Within harmonic transition-state theory on r2SCAN+rVV10//rev-vdW-DF2, the dissociation of adsorbed CH$_{3}$CH$_{2}$I into adsorbed CH$_{2}$CH$_{2}$I and H on CH$_{3}$-precovered Ru(0001) (5.9 CH$_{3}$ per nm²) (cell cross-section 1.02 nm^2) (remark: the same calculation in rev-vdW-DF2 missed its lab check on clean surfaces' barriers; any barrier to entering the layer is left out; the saddle is mainly another motion than the bond's breaking; further bonds break past the saddle) is found to have a log10 of the probability of reaction per impinging gas molecule at 300 °C, provided the layer does not block it of 0.0.
the reaction Mo((CH3)3CN)2(N(CH3)2)2* → Mo((CH3)3CN)(N(CH3)2)2* + (CH3)3CN* on Mo(110) precovered with 1.1 (CH3)3CN per nm² (cell cross-section 1.75 nm^2) was studied in harmonic transition-state theory on RPBE//rev-vdW-DF2 (remark: only an estimate, as no saddle converged; may be too fast, as any rise to the separated fragments isn't counted), where its log10 of the probability of reaction per impinging gas molecule at 300 °C, provided the layer does not block it equals -21.0.
Within harmonic transition-state theory on RPBE//rev-vdW-DF2, the reaction Cu(iPr-amd)* → Cu(CH3CH(CH2)NC(CH3)NCH(CH3)CH3)* + H* on Al-terminated θ-CuAl2(001) precovered with 3.8 CH3 per nm² (1.83 nm² cell, iPr-amd: N,N'-diisopropylacetamidinate) (remark: the surface itself rearranges; the search may have missed a lower arrangement of the layer; may be too fast, as any rise to the separated fragments isn't counted) is found to have a log10 of the probability of reaction per impinging gas molecule at 300 °C, provided the layer does not block it of -1.2.
Within harmonic transition-state theory on RPBE//rev-vdW-DF2, the reaction RhCl(PF3)2* → Rh(PF3)2* + Cl* on Rh(111) precovered with 10.2 Si per nm² (1.57 nm² cell) (remark: no saddle, as the path falls straight to the products; may be too fast, as any rise to the separated fragments isn't counted) is found to have a log10 of the fraction of gas-phase collisions with the surface that lead to reaction at 300 °C of 0.0.
CH$_{3}$CH(CH$_{3}$)OH(a) → CH$_{3}$CH(CH$_{3}$)O(a) + H(a) on the Ir(111) surface with a preadsorbed fluorine density of 11.6 atoms/nm² (cell cross-section 1.03 nm^2) was studied in harmonic transition-state theory on optB88-vdW//rev-vdW-DF2 (remark: the same calculation in rev-vdW-DF2 missed its lab check on clean surfaces' barriers; any barrier to entering the layer is left out; may be too fast, as any rise to the separated fragments isn't counted), where its log10 of the probability of reaction per impinging gas molecule at 300 °C, provided the layer does not block it equals 0.0.